DFT results

crystal  symmetry  case  functional  remark  result
TiSn3S7Se  Pm, monoclinic  -  rev-vdW-DF2  -  V/N 22.6 A^3/atom
ZrCoGe  Pnma, orthorhombic  (001) slab, 10.7 Å film  r2SCAN meta-GGA  -  density of electronic states g(E) within roughly 0.2 eV on either side of the Fermi level 0.846 states/eV per atom
V4NiGa  Cmmm, orthorhombic  (010) slab, 6.2 Å film  DFT-LDA  -  work function 5.52 eV
PH4I  P4/nmm, tetragonal  -  optB86b-vdW  -  computed largest eigenvalue gap in the neighborhood of the Fermi level 3.758 eV; computed energy gap between occupied and unoccupied states 3.758 eV
TiMnIrZn  F-43m, cubic  (110) slab, 6.3 Å film  r²SCAN+rVV10  doubtful  density of electronic states g(E) within roughly 0.2 eV on either side of the Fermi level 0.606 states/eV per atom; spin polarisation in the vicinity of the Fermi level -24.81 %; maximum site-projected spin moment 4.079 Bohr magnetons
Cs2PbCl2Br2  I4/mmm, tetragonal  (100) slab, 11.2 Å film  HSE06 hybrid DFT  -  computed smallest direct gap 3.949 eV
monoclinic ZnWO4  -  Cu_W defect, 1 in 4  PBEsol+DMFT  -  maximum dynamically screened moment of a d shell in the paramagnetic state 0.000 Bohr magnetons; largest instantaneous d-electron local moment 0.885 Bohr magnetons
LaPd2GaGe  P4/nmm  (100) surface, 8.6 Å film  rev-vdW-DF2  -  computed band-gap energy 0.00 eV
Ni2SnSb  P-6m2, hexagonal  (11-20) slab, 5.9 Å film  DFT-LDA  -  density of electronic states g(E) within roughly 0.2 eV on either side of the Fermi level 0.553 states/eV per atom
LaYPd5Ga2  P4/mmm, tetragonal  Cd_Ga defect, 1 in 8  HSE06 hybrid DFT  -  density of electronic states g(E) within roughly 0.4 eV on either side of the Fermi level 0.410 states/eV per atom
Mg2Cd3HgTe6  P-4m2  neutral Cd-on-Te antisite (site 2 of 3), 24-atom cell  HSE06 hybrid DFT  -  computed largest eigenvalue gap in the neighborhood of the Fermi level 0.926 eV; computed energy gap between occupied and unoccupied states 0.000 eV
WMo3Se7Te  P3m1  Bi substituting for W, 1 in 4  DFT-LDA  doubtful: the moment doesn't fit the electron count, so bands are partly filled on this k-mesh  cell spin magnetic moment 0.555 Bohr magnetons; maximum site-projected spin moment 0.124 Bohr magnetons
MnCu3N  Pm-3m  -  r2SCAN meta-GGA  -  a 3.908 Å; mass per unit volume 7.223 g/cc; mean nearest-neighbour (NN) spacing 2.116 Å; mean interatomic distance between copper and its 2 nearest neighbouring atoms 1.954 Å; mean interatomic distance between manganese and its 2 nearest neighbouring atoms 2.763 Å
Sc3S2  R-3m  neutral S vacancy, 35-atom cell, Sc-rich  vdW-DF3-opt2  doubtful: it includes the strain energy of another functional's geometry  E_form 0.38 eV
ZrNi4Ga  F-43m  neutral Ni vacancy, 24-atom cell, from the pure elements  DFT (PBEsol)  -  E_form 1.49 eV
Sc4NbCo5  P4/mmm  -  PET-OMat-S (machine-learned potential)  -  V/N 15.2 A^3/atom
La2YRh4Sb3  P-4m2, tetragonal  Rh_i⁰ defect, 30-atom cell  r2SCAN meta-GGA  -  max. displacement of host atoms 1.355 Å
Te  Pm-3m, cubic  I_Te defect, 1 in 64  PET-OMAD-S (machine-learned potential)  -  energy of substitution -0.16 eV
Sc5AlN6  Pmmm, orthorhombic  V_Al⁰ defect, 48-atom cell  HSE06 hybrid DFT  -  computed largest eigenvalue gap in the neighborhood of the Fermi level 1.284 eV; computed energy gap between occupied and unoccupied states 0.000 eV
KNaMoO2F4  P4/nmm, tetragonal  (100) slab, 6.0 Å film  HSE06 hybrid DFT  -  E_vac − E_VBM 8.48 eV
Mg2Sc2Co  I4/mmm  (001) surface, 10.0 Å film  HSE06 hybrid DFT  -  magnetization M 0.24 μ_B/atom
CdGa4P4S  Cm, monoclinic  Ge_Ga defect (site 2 of 4), 1 in 12  MACE-MPA-0 (machine-learned potential)  -  energy of substitution 0.99 eV
GeI2  R-3m, rhombohedral  -  HISS  -  effective mass of electrons 0.30 mₑ
Zr2PdNi2  -  thin (100)-oriented layer, about 10 Å thick (on the ordered crystal's own axes), with Au for the outermost Ni  HSE06 hybrid DFT  -  density of electronic states g(E) within roughly 0.2 eV on either side of the Fermi level 0.538 states/eV per atom